First-principles data

Within r2SCAN+U, Li3Mn4O8 [P43212] is found to have a magnetic moment of 0.0 μB per atom.
Within r2SCAN, CsV2Sb2 [C2/m] is found to have a magnetic moment of 0.0 μB per atom.
Pb2HfO6 [P42/mnm] was studied in r2SCAN+rVV10, where its magnetic moment equals 0.0 μB per atom.
Within r2SCAN, CuCr2N3 [R-3m] is found to have a magnetic moment of 0.7 μB per atom.